trigonal AgPdSn2 (space group P-3m1, trigonal)
functional: r2SCAN meta-GGA
real part ε1 of the complex permittivity for 633 nm light: -19
dielectric loss factor ε″ at 633 nm wavelength: 14

orthorhombic CaCuLaSe3 (space group Pnma, orthorhombic)
functional: r2SCAN+rVV10
centroid of the occupied Se 4p PDOS (E_VBM = 0): -2.89 eV

orthorhombic Se2Sr (space group Pnma, orthorhombic)
functional: r2SCAN+rVV10 shifted to the HSE06 gap
calculated excess of the optical onset over the energy gap: 0.22 eV
absorption threshold for vertical transitions at α = 10 μm⁻¹: 1.38 eV
ideal solar cell efficiency η (thickness L = 0.5 μm, direct absorption): 24.6 %

monoclinic Li5O6U (space group C2/m, monoclinic)
functional: r2SCAN meta-GGA
DOS at the Fermi level (SOC included): 0.55 per eV per atom

Hg2CdGeF6 (space group C2/m)
functional: r2SCAN+rVV10
number of electrons in occupied 5d states per Hg atom: 10
centroid of the occupied Hg 5d PDOS (E_VBM = 0): -4.53 eV
number of electrons in occupied 4d states per Cd atom: 10
centroid of the occupied Cd 4d PDOS (E_VBM = 0): -7.34 eV
number of electrons in occupied 4s states per Ge atom: 0.5
centroid of the occupied Ge 4s PDOS (E_VBM = 0): -9.28 eV

monoclinic Cl12Mg5Sn (space group C2/m, monoclinic)
functional: r2SCAN+rVV10
electric field gradient Vzz at Sn: 3.36 ×10²¹ V/m²
electric field gradient asymmetry η at the tin nucleus: 0.01

Sc2Rh3Al (space group P4/mmm)
functional: r2SCAN meta-GGA
average Bader volume of Sc: 9.8 Å³
average Bader volume of Rh: 22.1 Å³
average Bader volume of Al: 6.5 Å³

CrCoSi (space group Pnma)
functional: r2SCAN with spin–orbit coupling
m_orb(Cr) for M ∥ b: -0.002 Bohr magnetons
m_orb(Co) for M ∥ b: 0.011 Bohr magnetons
Cr orbital moment for magnetization along the c axis: -0.003 Bohr magnetons
Co orbital moment for magnetization along the c axis: 0.016 Bohr magnetons

orthorhombic Ni3Zr2 (space group Fdd2, orthorhombic)
functional: r2SCAN meta-GGA
remark: metallic, and in good metals electrons carry most of the heat
bulk-to-shear modulus ratio: 4.09
longitudinal wave speed cL: 5.13 km s⁻¹
transverse speed of sound: 2.20 km s⁻¹
average sound speed v_avg: 2.49 km s⁻¹
characteristic Debye temperature Θ: 300 K
amorphous limit of the lattice thermal conductivity: 0.87 W/(m·K)

rhombohedral CaFeO3 (space group R-3c, rhombohedral)
functional: r2SCAN+U
net magnetization: 0.87 T
spin polarization P at the Fermi energy: 100 %

orthorhombic BBa3PS7 (space group Pnma, orthorhombic)
functional: r2SCAN+rVV10 shifted to the HSE06 gap
refractive index n along [100] at λ = 589 nm: 2.18
n (E ∥ b, λ = 589 nm): 2.29
refractive index nc at 589 nm: 2.29

MgCoSb (space group P4/nmm)
functional: r2SCAN meta-GGA
Co quadrupolar coupling constant CQ (absolute value): 25.0 MHz
highest zero-field quadrupole resonance frequency of the Co nuclei: 5.36 MHz
electric field gradient Vzz at Sb: -10.5 ×10²¹ V/m²
electric field gradient asymmetry η at the antimony nucleus: 0.00
Sb quadrupolar coupling constant CQ (absolute value): 137 MHz
highest zero-field quadrupole resonance frequency of the Sb nuclei: 41.2 MHz

tetragonal AgAl2LaPt (space group P4/nmm, tetragonal)
functional: r2SCAN meta-GGA
bulk modulus: 101 GPa

rhombohedral Cs2NaPa3S8 (space group R3m, rhombohedral)
functional: r2SCAN+rVV10
bandgap calculated with spin–orbit coupling (SOC): 0.00 eV

K8HBr3Cl4 (space group R-3m)
functional: r2SCAN+rVV10
splitting of the top two valence bands: 1.61 eV

cubic MnS4Sc2 (space group Fd-3m, cubic)
functional: HSE06 hybrid DFT
calculated lowest direct bandgap: 2.36 eV